formula	symmetry	case	theory	remark	result	expt.
Ni3CoFe3	Cm	-	PBEsol	-	lattice constant a 7.875 Å; lattice constant b 3.485 Å; lattice constant c 5.529 Å; density 8.889 g/cm³; mean distance to the nearest neighbour 2.444 Å; β of the conventional cell 97.64 °	-
fcc Cu	-	-	LDA	-	bulk modulus 199 GPa	bulk modulus 140 GPa (cold-drawn)
CdZn3O4	P3m1	+1.5% uniaxial strain along [0001]	PBEsol	-	volume 12.8 Å³/atom	-
GaIn2YO6	P-6m2	-	MACE-MPA-0 (machine-learned potential)	-	volume 13.6 Å³/atom	-
In3ScY2N6	C2	ε_[001] = +0.8%, uniaxial	GLLB-SC	-	calculated band gap 2.41 eV	-
Pt4S5Te2Se	-	sheet	PBE	doubtful	electron affinity 4.09 eV	-
RuTiTe	F-43m	(111) plane strained biaxially by +3%	PBE	-	volume 19.8 Å³/atom	-
Cd2SSe	P4/mmm	-	LDA	-	bulk modulus 85 GPa	-
PtRu3	Pmm2	-	LAK	-	volume 14.5 Å³/atom	-
AlScO3	R3c	-	PBE	-	hole mass (harmonic mean over directions) 1.095 m_e; shear modulus (Hill average) 98.36 GPa; Young's modulus (Hill average) 249.2 GPa; elastic constant C11 363.3 GPa; elastic constant C12 163.8 GPa	AlScO3 (perovskite, Pnma): shear modulus 140 GPa (isotropic aggregate)
Pb3SnSe4	Cmmm	(001) plane strained biaxially by +0.75%	CHGNet 0.3.0 (machine-learned potential)	-	volume 29.5 Å³/atom	-
AlCNi3	Pm-3m	ε_[110] = +4.5%, uniaxial	PET-OMAD-S (machine-learned potential)	-	volume 10.5 Å³/atom	-
GaCuSeTe	-	freestanding sheet	HSE06	-	calculated band gap 0.00 eV	-
Ga4PAs2Sb	Pm	-	PBE	-	shortest distance from As to its first shell of neighbours 2.468 Å; longest distance from As to its first shell of neighbours 2.527 Å	-
PbSi5N8	R-3m	(0001) plane strained biaxially by +0.75%	PBE	-	volume 9.8 Å³/atom	-
NaBiSn2O6	P4mm	-	PBE	doubtful	hole mass (harmonic mean over directions) 1.977 m_e	-